compound, case, method, remark, initial-state Ga 1s binding-energy shift (relative to its element's mean in the defect-free film) [eV], initial-state Ga 1s binding-energy shift (relative to the same atom without the defect) [eV]
amorphous Ga-Zn oxide (Ga:Zn = 5:1), "Ga atom (bonded to 4 O; 3.40 Å from the defect) at an O vacancy with one H 2.9 Å away (charge -1; as H on metal; the missing O was bonded to 3 Ga; the metals nearest to the vacant site are Ga at 1.6 Å, Ga at 1.6 Å, Ga at 2.1 Å, Ga at 3.4 Å and Ga at 3.4 Å)", r2SCAN, "not checked against measurements; a learned potential made the glass; metals trap two of the electrons; without the cell's charged background, about 0.2 eV higher per unit of positive charge; with the core hole its sign may differ", -0.04, -0.04
amorphous oxide of In and Ga in the atomic ratio 1:5, "Ga atom (neighbours O at 1.86, 1.86 and 1.87 Å; H at 1.55 Å; nearest metal Ga at 3.23 Å; 1.55 Å from the defect) at an O vacancy holding one H (charge +1; as H on metal; the missing O was bonded to 1 In and 2 Ga; nearest metals Ga at 1.7 Å, In at 2.2 Å, Ga at 2.8 Å, Ga at 3.0 Å and Ga at 3.3 Å)", r2SCAN, "not checked against measurements; a learned potential made the glass; includes a lasting rearrangement of the glass; without the cell's charged background, about 0.2 eV higher per unit of positive charge; with the core hole its sign may differ", -0.35, -0.12
amorphous Ga2O3, "Ga atom (bonded to 4 O; 2.94 Å from the defect) at an O vacancy holding two H (charge +2; as one H on metal and a hydroxyl; the missing O was bonded to 3 Ga; nearest metals Ga at 1.8 Å, Ga at 1.9 Å, Ga at 2.3 Å, Ga at 3.0 Å and Ga at 3.7 Å)", r2SCAN, "not checked against measurements; a learned potential made the glass; without the cell's charged background, about 0.2 eV higher per unit of positive charge; with the core hole its sign may differ", 0.41, 0.49